DFT results

- Cu2Zr2Si3 [P4/nmm]: r²SCAN formation enthalpy -0.61 eV per atom
- Ag3RbTe2 [C2/m]: r²SCAN optical dielectric constant calculated with r2SCAN 7.95
- HfBi7Sb24S48 [Cm]: r2SCAN+rVV10 magnetic moment per atom 0.00 Bohr magnetons per atom
- La3As2Se [Immm]: r2SCAN+rVV10 compression modulus 74 GPa
- Cu4Al4S7O32Se [Cm]: r2SCANh formation enthalpy -1.65 eV per atom
- MoHf3C4 [R-3m], temperature: 1600: PET-MAD, by classical dynamics linear thermal expansivity α averaged over 300–1600 K in MD with a foundation potential 8.4 ×10⁻⁶ K⁻¹
- Ni5BaGe3 [Cmcm]: r²SCAN magnetic moment per atom 0.00 Bohr magnetons per atom
- CdHg2Mg2Se5 [I-4m2]: r2SCAN+rVV10 G 15 GPa, tensile modulus 40 GPa
- Pb5TeS4 [R-3m], neutral Pb vacancy defect: r2SCAN+rVV10 vacancy-induced change in total magnetic moment 0.00 Bohr magnetons
- TiAg2Tl2S4 [I-42m]: r2SCAN+rVV10 magnetic moment per atom 0.00 Bohr magnetons per atom
- Co2BeSi [P4/mmm]: r²SCAN V/N 9.4 Å³ per atom
- CuSi [Immm], dilute Sb solute: r²SCAN dilute heat of solution of Sb 1.01 eV, enthalpy of solution of Sb at saturation 1.01 eV, volume change per Sb solute atom 12.3 Å^3
- Ba5Ga6O14 [Cmc21], neutral O vacancy, O-rich: r²SCAN formation energy E_f 4.25 eV
- 3R-tantalum(IV) sulfide: optB86b-vdW layer exfoliation energy 26.5 meV/Å^2
- BiCoO3 [Pnma]: r2SCAN+rVV10 formation enthalpy -1.28 eV per atom
- Sn16PdCa7O32 [Cm]: r²SCAN V/N 15.2 Å³ per atom
- K2AgVSe4 [Fddd]: r2SCAN+rVV10 calculated density 4.10 g/cm³, E_compound − E_competing phases -21 meV/atom, atomization energy per atom 3.58 eV per atom
- EuRb2F5 [Pnma]: r²SCAN V/N 18.2 Å³ per atom
- CoLa3 [Pnma]: GGA-PBEsol calculated density 7.17 g/cm³, E_compound − E_competing phases 1 meV/atom, total DOS at the Fermi energy 1.24 per eV per atom
- gold(III) iodide [P21/c]: HSE calculated min. direct gap 1.29 eV, calculated electronic band gap E_g with SOC included 0.57 eV
- Pt2Ni3 (01-1) surface [P-1]: r²SCAN specific surface energy 1.76 J m-2
- HoAu3N20O56 (11-1) surface [P-1]: r2SCAN+rVV10 (remark: may be polar) specific surface energy 0.28 J m-2
- SrCa2P2 [P-3m1]: r²SCAN calculated density 2.66 g/cm³, E_compound − E_competing phases -41 meV/atom, atomization energy per atom 3.90 eV per atom
- IrFeMg [P4/nmm]: r²SCAN weighted surface energy γ̄ (Wulff shape) 1.16 J m-2, Wulff area fraction of the main facet family 56 %, equilibrium morphology flatness 2.816, Wulff shape elongation 1, sphericity of the Wulff shape 0.78, formation energy of a 5 nm nanoparticle -0.076 eV per atom